r2SCAN meta-GGA run on Al1 Ni1 in Pm-3m, tensile loading in the [111] direction, uniaxial stress state finished: ρv² of the slowest elastic wave at 10% elongation = 21.6 GPa, ρv² of the slowest elastic wave at 12.5% elongation = 17.0 GPa
ωB97M(2)//PBE0-D3(BJ) run on gas-phase reaction InCl2(OEt) → InCl2 + OEt (remark: not checked against measurements) finished: enthalpy of bond dissociation at 298 K = 292.0 kJ/mol
HSE06 hybrid DFT run on a Si dangling bond (backed by two Si and one O) near the interface of Al-doped HfO2/SiO2 on Si(001), 0.5 Å into the Si from interface 4, the lower (001) face of Si against SiO2 (remark: one site in one model) finished: total spin moment in charge state 0 = 1 Bohr magnetons, minimum bond length at the Si atom (Si–O bond), charge state 0 = 1.649 Å, IAO partial charge on Si (charge state 0) = 0.53 e, largest atomic Hirshfeld spin population, on Si, charge state 0 = 0.59 Bohr magnetons
DD-PBE0 + transition-state theory with r²SCAN prefactors run on interstitial H2 in an amorphous In–Ga–Zn oxide with atomic ratio In:Ga:Zn = 4:1:1, mean of void-adjacent sites (remark: a learned potential made the glass; not checked against measurements) finished: log₁₀(k/s⁻¹), H2 to M–H + hydroxyl via the lowest barrier, charge state 0, 100 °C = 6.1, log₁₀(k/s⁻¹), H2 to M–H + hydroxyl via the lowest barrier, charge state 0, 250 °C = 7.8, log₁₀(k/s⁻¹), H2 to M–H + hydroxyl via the lowest barrier, charge state 0, 400 °C = 8.8
PBEsol on HSE06 geometries run on β-Si3N4, P–C defect pair (PSi–CSi), q = 0, S = 1/2, approximately C1 symmetry finished: total spin population on the C atoms = 0.57 electrons, total spin population on the N atoms = 0.25 electrons, total spin population on the P atoms = 0.01 electrons, total spin population on the Si atoms = 0.17 electrons
r²SCAN-D4//PBE0-D3(BJ) run on gas-phase reaction Sn(OiPr)4 → Sn(OiPr)3 + OiPr (remark: not checked against measurements) finished: enthalpy of bond dissociation at 298 K = 292.3 kJ/mol
r²SCAN-D4//ωB97X-D3(BJ) run on gas-phase dissociative ionization e⁻ + CH2(SiMe3)2 → (CH3)3SiCHSi(CH3)3 + H⁺ + 2 e⁻, parent molecule: bis(trimethylsilyl)methane (remark: not checked against measurements) finished: 0 K thermochemical threshold energy = 17.58 eV
HSE06 hybrid DFT run on monoclinic ZrO2 in P2_1/c, interstitial F atom (F_i), net magnetization 2 μB (q = +1), 1 μB (q = 0), metastable geometry for q = 0 (remark: the same atoms are lower as another defect; the host also self-traps holes; from an extrapolated curve; such barriers missed their lab check, and real ones can be far lower) finished: classical thermal barrier for hole capture from the 1D configuration-coordinate model, starting charge state 0 = 0.07 eV, Marcus hole-capture barrier, q = 0 = 0.09 eV
ωB97M-V//ωB97X-D3(BJ) run on the product complex of the gas-phase ligand exchange MoF5 + SiH2Cl2 → MoClF4 + SiH2ClF, doublet (remark: not checked against measurements) finished: ΔH_298 with respect to the isolated reactants = -71.9 kJ/mol
rev-vdW-DF2//r²SCAN+rVV10 run on bare Mo(110), reaction Mo(NMe2)4 → Mo(NMe2)3* + NMe2* (Mo(NMe2)4 = tetrakis(dimethylamido)molybdenum) at a full inhibitor layer of aniline (bound by aniline → C6H6N* + ½ H2; 2.6 per nm²), 1.54 nm² cell (remark: not checked against measurements; a structure isn't fully relaxed; from a constrained structure, not a true saddle) finished: E_TS relative to the separated reactants = 3.60 eV, reaction barrier from the adsorbed state = 4.27 eV, transition-state destabilization by the inhibitor (positive if raised), inhibited minus uninhibited surface at their respective best sites = 7.45 eV
HSE06 hybrid DFT run on Si, interstitial Cl atom (Cl_i), minimum-energy geometry along the jump path (remark: the same calculation in r2SCAN missed its lab check) finished: defect relaxation volume in charge state +1 at E_F = E_VBM = 20.5 Å³, relaxation volume of the defect with charge +1, electron chemical potential at the CBM = 17.7 Å³
r2SCAN meta-GGA run on 4H-SiC in P63mc, interstitial C next to interstitial O, 4H polytype, charge 0, C1 symmetry, atom: the defect's O, with 1 C and 2 Si as neighbours finished: highest single-atom vibrational wavenumber with all other atoms frozen = 938 cm⁻¹, Einstein wavenumber along the intermediate principal axis (all other atoms fixed) = 675 cm⁻¹, lowest principal Einstein frequency of the atom with the rest of the lattice held fixed = 311 cm⁻¹
rev-vdW-DF2//r²SCAN+rVV10 run on a-HfO2 (F coverage: 6.7 nm⁻²), reaction F* + RuO4 → RuO4F* (bound by one of its O in the place of that F), supercell area of 1.19 nm² (remark: not checked against measurements; one patch of a glass that a learned potential made; the slab has a lower form) finished: final-state energy with products adsorbed, relative to reactants at infinite separation = 0.60 eV
harmonic transition-state theory on rev-vdW-DF2 run on TiHBr3* + H* → TiBr3* + H2* on Al-terminated Al3Ti(110) (remark: this method missed its lab check on barriers; the program warned about an electronic state; the saddle is only one stage's, and another may be higher; DFT didn't follow the whole path) finished: log10 of the reverse rate constant in s⁻¹ at 300 °C, per site at unit coverages = 6.8
RPBE on rescaled rev-vdW-DF2 geometries run on outward nitrogen transport at the (111)-oriented platinum surface, 4.2 N/nm² adlayer (2 per cell), initial state: weakest-bound atom at its most stable site up to 2.15 Å deep, final state: at its most stable surface site, others adsorbed throughout (remark: not checked against measurements) finished: overall classical barrier height (ZPE excluded) = 0.20 eV
rev-vdW-DF2 run on I3 Pt1 in C2/c finished: ω_max (no LO–TO splitting) = 179 cm⁻¹, phonon zero-point energy = 0.018 eV/atom, S_vib at 298 K per mole of formula units = 193.7 J/(mol K)
DFT-LDA run on perovskite SrTiO3 with 4 Ca for Sr in 8 formula units, one quasi-random cell, (001) film at +2% biaxial strain, space group Pm (remark: not checked against measurements; the perovskite cell's tilts and polarity may come from its cation order; for one orientation of the dopants) finished: E(strained) − E(stress-free) = 29.9 meV per formula unit
ωB97M-V/C-PCM//B3LYP-D4 run on HF2⁻-induced Si–C bond scission in SiF3–CH3 (low-k OSG cluster model) in aqueous solution, plus 2 explicit H2O, etchant conc. 1 M, proceeding associatively (remark: this method missed its lab check) finished: free energy of the pre-reaction complex with respect to the isolated reactants at 25 °C = 30.7 kJ/mol, first transition-state free energy with respect to infinitely separated reactants (silicon–fluorine bond formation and hydrogen transfer, 25 °C) = 34.3 kJ/mol, relative free energy ΔG of the adduct IM1 at 25 °C (separated reactants taken as zero) = 5.0 kJ/mol, G(INT2, adduct) − G(separated reactants) at 25 °C = 49.6 kJ/mol, Gibbs energy of the third transition state relative to the separated reactants (Si-C breaks and H transfer, 25 °C) = 120.5 kJ/mol, ΔG of the product complex vs. separated reactants (25 °C) = -118.7 kJ/mol
r²SCAN+rVV10 on rescaled rev-vdW-DF2 geometries run on Ni/Si-terminated NiSi(111) with one Si atom 0.3 Å below the surface replaced by Mg, axes chosen so that b < a < c (remark: the same calculation in rev-vdW-DF2 missed its lab check on pure metals) finished: Mg-for-Si substitution energy vs. solid magnesium and silicon = -0.10 eV, segregation energy relative to the equivalent site 4.9 Å below the surface (negative if this site is favored) = -0.80 eV
rev-vdW-DF2//r²SCAN+rVV10 run on bulk InF3 crystal in R-3c, etch reaction InF3(s) + TMEDA(g) → InF3(TMEDA)(g) (TMEDA = tetramethylethylenediamine) (remark: only r2SCAN+rVV10 has a lab check's verdict) finished: ΔE_rxn per atom removed (overall reaction) = 0.72 eV
r²SCAN+rVV10//rev-vdW-DF2 run on cyclo-[CH2CH2CHCHCH] on Al-terminated RuAl(100) (remark: the same calculation in rev-vdW-DF2 missed its lab check) finished: energy of formation from CH4(g) and H2(g) = 4.91 eV
PBE0-D3(BJ)//ωB97X-D3(BJ) run on gaseous TiHF2, name: difluorohydridotitanium (remark: not checked against measurements) finished: first vertical ionization energy = 9.41 eV, ionization energy (adiabatic) = 8.98 eV, VEA = 0.94 eV, adiabatic electron affinity = 1.15 eV, vertical photodetachment energy of the anion = 1.46 eV
rev-vdW-DF2 run on hexafluorobutadiene adsorbed on bare Ti(0001), coverage 0.84 per nm², reacted: split into 5 × F (on Ti) and C4F (on Ti), 5 C-F bonds opened (remark: the same calculation in r2SCAN+rVV10 missed its lab check; the program warned about an electronic state; other products may be lower) finished: E_ads for reactive adsorption from the gas phase (negative if exothermic) = -19.48 eV
HSE06 hybrid DFT run on Al1 N1, Al vacancy (VAl), charge 0, spin 3/2, about C3v symmetry, nucleus: Al with 4 N at 1.86 to 1.91 Å, 3.13 Å from the atom with the most spin, mean of 3 alike (remark: the isotropic part lacks core polarization) finished: principal ²⁷Al hyperfine coupling of smallest magnitude = -6.16 MHz, aluminum-27 A-tensor principal value ranked second by magnitude = -6.97 MHz, largest-magnitude principal value of the ²⁷Al hyperfine tensor = -7.28 MHz